monoclinic HfO2 (space group P21/c), Nb on Hf's site next to interstitial F, charge +1, spin 1/2, about C1 symmetry, nucleus: Hf with 7 O at 2.06 to 2.22 Å, 2.18 Å from the atom with the most spin by HSE (remark: the isotropic part lacks core polarization) -> isotropic hyperfine coupling constant of ¹⁷⁷Hf -16.7 MHz, ¹⁷⁷Hf dipolar HFC A_dip (A∥ = A_iso + 2A_dip) -0.72 MHz